Formula, System, Functional, Remark, Result
"InGaZnO4 (amorphous, low density, 5.24 g/cm³)", "Zn atom (bonded to 4 O at 1.94 to 2.05 Å), undefected host, quenched structure no. 1", LAK on r2SCAN geometries, such values missed their lab check; a learned potential made the glass, C_Q(⁶⁷Zn) 20.9 MHz
"methylated amorphous SiO2 (a model of SiOCH), with 2.8 Si-CH3 and 1.4 OH per nm²", "reaction O-H* + MoO2Cl2 → O-MoO2Cl* + HCl at a full inhibitor layer of acetic acid (bound by AcOH + OH* → C2H3O2* + H2O; 0.7 per nm²), 1.45 nm² cell, gas at 10 Pa", transition-state theory on HSE06-D3(BJ)//r2SCAN+rVV10, not checked against measurements; one patch of a glass that a learned potential made; the slab may have a lower form; with estimated vibrations, Arrhenius E_a of the reaction from the adsorbed state at 400 °C 1.06 eV; log10 of the rate constant from the adsorbed state in s⁻¹ at 400 °C 4.6; log10 of the reverse rate constant in s⁻¹ at 400 °C 8.1; Arrhenius activation energy for desorption of the gaseous product at 400 °C 0.28 eV; log10 of the first-order rate constant for desorption of the gaseous product in s⁻¹ at 400 °C 12.8; log10 of the reaction probability at 400 °C -8.0